When ZnGeO3 [R-3c, no. 167] is calculated with HSE06 hybrid DFT, the formation energy per atom is -1.59 eV/atom.
When SnGeSeTe [Pmmm, no. 47] is calculated with r²SCAN-L, the formation energy per atom is -0.15 eV/atom.
When BaZrIrAl [F-43m] is calculated with DFT-LDA, the formation energy per atom is -0.05 eV/atom.
When Hf5ZrN2 [C2] is calculated with BEEF-vdW (remark: doubtful: it includes the strain energy of another functional's geometry), the formation energy per atom is -0.90 eV/atom.
We ran r2SCAN meta-GGA on BaCa2Zn2MgCd [R3m, no. 160] and found that its formation energy per atom is -0.15 eV/atom.
When PbSnO3 [P4/mbm, no. 127] is calculated with MACE-MPA-0 (machine-learned potential), the formation energy per atom is -1.53 eV/atom.
We ran GGA-PBEsol on CuInSbS4 [Imma] and found that its formation energy per atom is -0.38 eV/atom.
We ran r2SCAN meta-GGA on Hf5Ti3Ta6 [Pm, no. 6] and found that its formation energy per atom is 0.12 eV/atom.
When Hf4SnSe5Te5 [P3m1, no. 156] is calculated with r²SCAN+rVV10, the formation energy per atom is -1.05 eV/atom.
We ran PBEsol+D3 on BaMgAsH [P4/nmm] and found that its formation energy per atom is -0.95 eV/atom.
We ran HSE06 hybrid DFT on Ir7RhNi2 [P3m1, no. 156] and found that its formation energy per atom is 0.14 eV/atom.
We ran r2SCAN meta-GGA on Ti3MoIn2 [Cmmm] and found that its formation energy per atom is -0.26 eV/atom.
When Al3Se2S [C2/m, no. 12] (ordered C2/m structure) is calculated with r2SCAN meta-GGA, the formation energy per atom is -0.46 eV/atom.
We ran r2SCAN meta-GGA on HfZr4N5 [I4/mmm, no. 139] and found that its formation energy per atom is -1.99 eV/atom.
We ran r2SCAN meta-GGA on FeIn2SnO6 [R3, no. 146] and found that its formation energy per atom is -1.68 eV/atom.
When KSc2I6 [P-31m, no. 162] is calculated with GGA-PBEsol, the formation energy per atom is -1.47 eV/atom.
When Mo2Co3Al [P6_3/mmc, no. 194] is calculated with PET-OMat-S (machine-learned potential), the formation energy per atom is -0.17 eV/atom.
We ran MACE-MPA-0 (machine-learned potential) on WIr3Co2 [C2/m, no. 12] and found that its formation energy per atom is -0.02 eV/atom.
We ran HSE06 hybrid DFT on Nb3MoCo3Al [P-6m2, no. 187] (remark: doubtful: it includes the strain energy of another functional's geometry) and found that its formation energy per atom is 0.45 eV/atom.
We ran HSE06 hybrid DFT on Tl4HClBr2 [P2/m] (remark: doubtful: it includes the strain energy of another functional's geometry) and found that its formation energy per atom is -0.58 eV/atom.
We ran HSE06 hybrid DFT on Hg2Zn4S3Se3 [P3m1, no. 156] and found that its formation energy per atom is -0.66 eV/atom.
We ran DFT-LDA on Zn5HgSe6 [P1] (remark: doubtful: it includes the strain energy of another functional's geometry) and found that its formation energy per atom is -0.43 eV/atom.
When La4BiAs2Te [Imma, no. 74] is calculated with r2SCAN meta-GGA, the formation energy per atom is -1.73 eV/atom.
When Ti3Ru4Ni2Al3 [P-3m1, no. 164] is calculated with GGA-PBEsol, the formation energy per atom is -0.73 eV/atom.
We ran r2SCAN meta-GGA on RhPtCuAl6 [P4mm, no. 99] and found that its formation energy per atom is -0.49 eV/atom.
We ran AM05 on ZrMoSi [I4/mmm, no. 139] (remark: doubtful: it includes the strain energy of another functional's geometry) and found that its formation energy per atom is -0.71 eV/atom.
When SrCoCdGa2 [P4/mmm, no. 123] is calculated with GGA-PBEsol, the formation energy per atom is -0.27 eV/atom.
We ran r2SCAN meta-GGA on ScMn2Ga4 [I4/mmm, no. 139] and found that its formation energy per atom is -0.38 eV/atom.
When SrTeF6 [C2/m, no. 12] is calculated with r2SCAN meta-GGA, the formation energy per atom is -2.92 eV/atom.
When Ba2Ca2ZnCu [Amm2, no. 38] is calculated with r2SCAN meta-GGA, the formation energy per atom is -0.09 eV/atom.
We ran HSE06 hybrid DFT on V2Ru [P-3m1, no. 164] and found that its formation energy per atom is -0.47 eV/atom.
We ran GGA-PBEsol on Ag8In2SnPbSb4 [Cmmm] and found that its formation energy per atom is 0.14 eV/atom.